palladium nickel telluride (Pd₂NiTe₆) (C2/m, no. 12) by r²SCAN -> energy of formation -0.27 eV/atom
La₂Ag₂SiSn (P3m1, no. 156) by HSE06 (remark: doubtful: it includes the strain energy of another functional's geometry) -> energy of formation -0.65 eV/atom
Dy-Ti-In-Ga compound DyTi₂InGa₃ (Fmm2, no. 42) by PBEsol -> energy of formation -0.49 eV/atom
Zr-Ir compound Zr₂Ir (I4/mcm, no. 140) by LDA (remark: doubtful: it includes the strain energy of another functional's geometry) -> energy of formation -0.66 eV/atom
Nb2WSi2 (P4/mbm) by r2SCAN+SOC -> energy of formation -0.52 eV/atom
nickel aluminum oxide (NiAlO₄) (Pmmm, no. 47) by BEEF-vdW -> energy of formation -1.42 eV/atom
HfPtSe₃Te (Cm, no. 8), 2D sheet, 1 monolayer by r²SCAN (remark: doubtful: it includes the strain energy of another functional's geometry) -> energy of formation -0.83 eV/atom
Cs₂IBr₃ (Cm, no. 8) by HSE06 -> energy of formation -1.38 eV/atom
Nb₂WSiGe (Pmc2₁, no. 26) by PBEsol -> energy of formation -0.42 eV/atom
Cs₆RbKAu₄P₄ (Cm, no. 8) by PET-MAD-S 1.6 (machine-learned potential) -> energy of formation -0.57 eV/atom
HfZrSSe3 (Cm), sheet, 1 layer by rVV10 -> energy of formation -1.30 eV/atom
Ca-La-Cu-Ga compound Ca₂LaCu₄Ga₂ (C2/m, no. 12) by PBEsol -> energy of formation -0.30 eV/atom
CuNiZn2Ge (P2/m) by r²SCAN -> energy of formation -0.12 eV/atom
orthorhombic FeB₄ by r²SCAN -> energy of formation -0.09 eV/atom
V-Cu-Ag-Ga compound V₄CuAgGa₂ (Pm, no. 6) by vdW-DF2 -> energy of formation 0.06 eV/atom
Ga₃AlAs₂Sb₂ (Amm2, no. 38) by PBEsol -> energy of formation -0.20 eV/atom
AgAlSiTeSe₃ (P1, no. 1) by HSE06 -> energy of formation -0.57 eV/atom
calcium mercury zinc sulfide (Ca₂Hg₂Zn₃S₇) (Cm, no. 8) by optB88-vdW (remark: doubtful: it includes the strain energy of another functional's geometry) -> energy of formation -1.14 eV/atom
strontium iridium nitride (Sr₃IrN₃) (P6₃/m, no. 176) by LDA (remark: doubtful: it includes the strain energy of another functional's geometry) -> energy of formation -0.99 eV/atom
Ti-Ta-Al compound Ti₂TaAl₉ (C2/m, no. 12) by HSE06 (remark: doubtful: it includes the strain energy of another functional's geometry) -> energy of formation -0.43 eV/atom
TiNi5 (F-43m) by LDA -> energy of formation -0.26 eV/atom
barium yttrium sulfide (BaY₂S₃) (P-3m1, no. 164) by optPBE-vdW (remark: doubtful: it includes the strain energy of another functional's geometry) -> energy of formation -2.22 eV/atom
V-Mn-Ir compound V₄MnIr₅ (P4/mmm, no. 123) by AM05 (remark: doubtful: it includes the strain energy of another functional's geometry) -> energy of formation -0.42 eV/atom
Fe-Ag-Cu compound FeAg₆Cu₂ (Fmmm, no. 69) by MACE-MPA-0 (machine-learned potential) -> energy of formation 0.18 eV/atom
Sn₅SSe₄ (C2/m, no. 12) by PBEsol -> energy of formation -0.45 eV/atom
indium gallium nitride (In₄GaN₅) (Imm2, no. 44) by PET-OMAD-S+D3(BJ) (machine-learned potential) -> energy of formation -0.16 eV/atom
Cs-In compound Cs₂In₃ (I4/mmm, no. 139) by LDA (remark: doubtful: it includes the strain energy of another functional's geometry) -> energy of formation -0.23 eV/atom
barium tungsten oxide (Ba₃WO₆) (C2/m, no. 12) by r²SCAN -> energy of formation -2.91 eV/atom
iron aluminum germanide (Fe₃AlGe) (R-3m, no. 166) by MACE-MPA-0 (machine-learned potential) -> energy of formation -0.16 eV/atom
Be₄SeO₇ (R3, no. 146) by PBEsol -> energy of formation -1.27 eV/atom
Ba-Sr-Ca compound BaSr₄Ca₈ (C2/m, no. 12) by MACE-MPA-0 (machine-learned potential) -> energy of formation 0.02 eV/atom
Ag4CoIr3Te8 (R-3m) by r²SCAN -> energy of formation -0.12 eV/atom